First-principles data

When a Ga atom (with a share of the trapped electrons; neighbours O at 1.84, 1.92 and 1.98 Å; nearest metal Ga at 2.40 Å; 1.66 Å from the defect) at an O vacancy holding one H (charge -1; as H on metal; the missing O was bonded to 3 Ga; nearest metals Ga at 1.6 Å, Ga at 1.7 Å, Ga at 2.1 Å, Ga at 3.2 Å and Ga at 3.6 Å) in amorphous GaZnO_x (Ga/Zn = 5/1) is calculated with r2SCAN (remark: a learned potential made the glass; metals trap two of the electrons), the gain of s electrons in the atom's sphere (relative to the same atom without the defect) is 0.11.